Simulation summary

| Crystal | Symmetry | System | measured | Method | Remark | Computed bandgap [eV] |
|---|---|---|---|---|---|---|
| Bi2WO6 | C2/m | -1.5% uniaxial strain along [010] | - | GW (G₀W₀@r2SCAN) | - | 3.14 |
| trigonal V2MoO6 | P-31m | - | - | PBEsol+DMFT | - | 0.00 |
| cubic CrCu7 | Fm-3m | - | - | PBEsol+DMFT | - | 0.00 |
| tetragonal Zr5Te4 | I4/m | (001) in-plane biaxial strain of +1.6% | - | DFT-r2SCAN | - | 0.00 |
| trigonal Mg4Sn2STe5 | P3m1 | - | - | TASK | - | 0.71 |
| rhombohedral InGa5BP7 | R3m | - | - | DFT-r2SCAN | - | 0.20 |
| orthorhombic AuPd4NiSn2 | Amm2 | - | - | OFR2 | - | 0.00 |
| tetragonal NaLiSn4Cl10 | I422 | under an applied pressure of 6 GPa | - | WC | - | 2.52 |
| GaAlSb2 | P-4m2 | P-4m2 order with 22% unlike pairs | - | DFT (LDA) | - | 0.55 |
| tetragonal MoTi4N5 | I4/mmm | lattice parameters set to HfTi4N5 values | - | DFT-PBEsol | - | 0.00 |
| triclinic C6H10INO2 | P-1 | under an applied pressure of 2 GPa | - | r2SCAN+rVV10 | - | 3.96 |
| YbAsO4 | I41/amd | -3% uniaxial strain along [001] | - | DFT-HSE06 | 4f levels left out | 6.16 |
| tetragonal KHBr2 | I4/mcm | +3% shear deformation between [001] and [100] | - | DFT-r2SCAN | - | 5.22 |
| tetragonal niobium(IV) fluoride (NbF4) | I4/mmm | (001) in-plane biaxial strain of +2% | - | HSE06+D3(BJ) | - | 0.00 |
| tetragonal LaPtPb2Si | I4mm | - | - | OFR2 | - | 0.00 |
| hexagonal Ni4ZnGaN2 | P-6m2 | - | - | DFT-HSE06 | - | 0.00 |
| tetragonal Ba2Mo2PO5 | P4/mmm | - | - | HSE12s | - | 0.00 |
| orthorhombic carbon ditelluride (CTe2) | Pbcn | (001) in-plane biaxial strain of -2.4% | - | DD-PBE0 | - | 1.54 |
| orthorhombic Ru5Ge | Cmmm | +1.5% shear deformation between [001] and [100] | - | DFT-PBEsol | - | 0.00 |
| rhombohedral Mg2Zn5S7 | R3m | - | - | PBEsol+D3(BJ) | - | 2.17 |
| hexagonal Bi2Ge3O9 | P63/m | (0001) in-plane biaxial strain of +1.5% | - | DFT-PBEsol | - | 2.98 |
| monoclinic Mn2GeCl6 | C2/m | 90° spin spiral | - | DFT (LDA) | - | 1.70 |
| tetragonal YSc2InAs | P4/mmm | - | - | WC | - | 0.00 |
| tetragonal B4P3As | I-42m | -3% uniaxial deformation along [001] | - | GW (G₀W₀@HSE06) | - | 1.58 |
| hexagonal RhCo7 | P-6m2 | (11-20) in-plane biaxial strain of -1.2% | - | DFT-HSE06 | - | 0.00 |
| indium(II) sulfide (InS) | - | atomically thin sheet | - | DFT-r2SCAN | - | 2.23 |
| tetragonal NbCoSe2 | P-4m2 | (001) in-plane biaxial strain of +2.4% | - | vdW-DF-cx | - | 0.00 |
| cubic krypton (Kr) | Fm-3m | - | Kr (solid, Fm-3m): band gap 11.7 eV (20 K, optical absorption) | N12-SX | - | 8.52 |
| trigonal MgCd2Zn3S6 | P3m1 | (11-20) in-plane biaxial strain of -1% | - | evGW@r2SCAN | - | 3.08 |
| trigonal NbTi2SSe5 | P3m1 | (0001) in-plane biaxial strain of +1% | - | DFT-r2SCAN | - | 0.00 |
| orthorhombic Ta5Ga6 | Cmmm | under an applied pressure of 20 GPa | - | DFT-PBEsol | - | 0.00 |
| hexagonal Ti4AlSiC2 | P-6m2 | - | - | HISS | - | 0.00 |